Simulation summary

At the r2SCAN level, LaCeHgO2 (I4mm) shows an Im ε_inter at ħω = 0.5 eV of 31, an Im ε_inter at ħω = 0.75 eV of 23, an Im ε_inter at ħω = 1 eV of 13, an Im ε_inter at ħω = 1.25 eV of 7.0, an Im ε_inter at ħω = 1.5 eV of 4.1 and an Im ε_inter at ħω = 2 eV of 3.9.
At the r2SCAN level, β-Al2TiO5 shows a hole effective mass along c of 0.71 m0, an effective hole mass parallel to b of 1.2 m0 and a m_h* (∥ a) of 3.0 m0.
At the r2SCAN+U shifted to the HSE06 gap level, Na2Co(CO3)2 (P-1) shows a refractive index at 589 nm normal to the ab plane of 1.53, a RI at 589 nm (along b) of 1.72 and a refractive index at 589 nm for light polarized at 30° to a of 1.73.
At the r2SCAN level, HfZr3C3N (R3m) shows a partial DOS of Hf 5d states at E_F per eV and Hf atom of 0.15, a partial DOS of Zr 4d states at E_F per eV and Zr atom of 0.20, a partial DOS of C 2p states at E_F per eV and C atom of 0.10 and a partial DOS of N 2p states at E_F per eV and N atom of 0.071.
According to r2SCAN, LaYPd5Si2 (P4/mmm) has an elastic stiffness C11 of 171 GPa, an elastic stiffness C12 of 99.9 GPa, an elastic stiffness C13 of 106 GPa, an elastic stiffness C33 of 189 GPa, an elastic stiffness C44 of 57.6 GPa and an elastic stiffness C66 of 44.7 GPa.
According to r2SCAN + spin-orbit coupling, BaGa4Se7 (Pc) has a spin splitting ΔE_VB of 6 meV, a k-linear spin-splitting coefficient of the valence band of 0.16 eV Å, a SOC-induced conduction-band spin splitting of 0.00 meV and a spin-splitting strength α in the conduction band of 0.10 eV Å.
At the r2SCAN level, VMoRu (P4/nmm) shows a real permittivity ε′ at 633 nm of -6.1 and an ε″(633 nm) of 43.
According to HSE06, YbP2N4 (Cc) has a calculated E_gap of 2.93 eV.
According to r2SCAN+rVV10, C8H7CuF3N4O4S (Cc) has a formation energy of -0.52 eV atom⁻¹.
According to r2SCAN+rVV10, C13H8Br3CuN2O (Pc) has a ∂E_g/∂p of -25.9 meV/GPa, a calculated volume deformation potential of the band gap a_V of 0.39 eV, a calculated direct-gap volume deformation potential a_V of 0.39 eV and a hydrostatic bulk modulus of 15.1 GPa.
At the r2SCAN+U level, CsNaNpBr6 (P-31c) shows an abs(m_spin) on Np (SOC) of 2.84 Bohr magnetons and a net spin moment with SOC of 2.88 μB per formula unit.
At the r2SCAN+rVV10 shifted to the HSE06 gap level, CsHg2InCl4 (P1) shows a direct optical absorption onset E_onset at 1 μm⁻¹ of 3.03 eV, a calculated excess of the optical onset over the energy gap of 0.22 eV, a direct optical absorption onset E_onset at 10 μm⁻¹ of 3.85 eV, a 589 nm absorption coefficient due to k-conserving transitions of 0.00 per μm and a theoretical maximum power conversion efficiency of a 0.5 μm thick solar cell from direct absorption of 3.8 %.